Pb2BiNbO6 (P4/mmm)
functional: MS2
calculated energy gap: 0.0 eV

Li2AuSb (F-43m), +2.4% uniaxial strain along [111], other dimensions held
functional: DFT (PBE)
calculated energy gap: 0.0 eV